We ran DFT (r2SCAN) on the (101) surface of Li2SrCaMgSiN4 [P21/m] and found that its ionization potential (IP) is 2.27 eV.
When tetragonal In16PtSb15 [I-4m2] is calculated with DFT (r2SCAN), the magnetic moment is 0.00 μB/atom.
When tetragonal Cu2Ba3O6 [I4/mmm] is calculated with DFT (r2SCAN), the formation energy per atom is -1.88 eV/atom.
We ran DFT (r2SCAN) on a (10-1)-oriented monoclinic Ti2ZnO4F2 surface [C2] and found that its γ_surf is 0.76 J/m².
We ran r2SCAN+rVV10 on hexagonal Hf2CsGeTe2 [P6_3/mmc] and found that its V/N is 28.2 Å³ per atom.
When a (101)-oriented tetragonal Zn3Ca2BaTe2O12 surface [I4_1/acd] is calculated with DFT (r2SCAN), the γ_surf is 1.09 J/m².
When tetragonal Cs3SiF7 [P4/mbm] is calculated with hybrid DFT (HSE06), the theoretical band-gap energy is 8.06 eV.
We ran DFT (r2SCAN) on tetragonal ZnOs4Si3 [P4/mmm] and found that its D_calc is 14.77 g cm⁻³, its E_hull (compound itself excluded from the hull) is 94 meV atom⁻¹, its cohesion energy is 6.15 eV/atom and its total density of states (TDOS) at E_F is 0.50 per eV per atom.